Simulation summary

Y2Rh5B2Sb (P4/mbm) by DFT (r2SCAN) → states at the Fermi level 0.28 per eV per atom